Q: What does DFT (PBEsol) give for Bi4 Se1 Y5 [I4/m]?
A: The N(E) within ~0.2 eV of E_F is 0.247 states/eV per atom, the Hill shear modulus is 36.39 GPa, the modulus of elasticity (Hill average) is 91.62 GPa, the elastic stiffness c11 is 140.4 GPa, the elastic stiffness c12 is 35.01 GPa and the elastic stiffness c13 is 15.91 GPa.

Q: What does DFT (r2SCAN) give for a (11-20) slab of Ag1 Au2 Zn1 [R-3m] (5.8 Å film)?
A: The N(E) within ~0.2 eV of E_F is 0.378 states/eV per atom.

Q: What does HSE12s give for a (101) slab of Fe1 Pd1 Pt4 (about 11 Å thick, with Ni for the outermost Pt)?
A: The N(E) within ~0.2 eV of E_F is 0.374 states/eV per atom, the spin polarisation in the vicinity of the Fermi level is -30.95 % and the maximum spin magnetic moment on a single atom is 3.726 μ_B.

Task: estimate the r²SCAN+rVV10 result for B1 Ni6 Y2 [Fm-3m] (remark: doubtful: the average over energy may be far from the value at the Fermi level itself, and can even change the other way).
Answer: N(E) within ~0.2 eV of E_F 0.685 states/eV per atom

Q: What does HISS give for a (001) slab of Nb2 Sn3 [Cmce] (10.6 Å film)?
A: The N(E) within ~0.2 eV of E_F is 0.425 states/eV per atom.

Q: What does vdW-DF-C09 give for a (110) slab of Ta1 Ti8 [I4/mmm] (12.2 Å film)?
A: The N(E) within ~0.2 eV of E_F is 1.974 states/eV per atom.

Q: What does DFT (r2SCAN) give for the (001) surface of Ti2TaSi6 [C222] (19.6 Å film)?
A: The N(E) within ~0.2 eV of E_F is 0.397 states/eV per atom.

Q: What does DFT (r2SCAN) give for a (110) slab of Ag1 Ba4 Mg3 [P4/mmm] (5.9 Å film)?
A: The N(E) within ~0.2 eV of E_F is 1.028 states/eV per atom.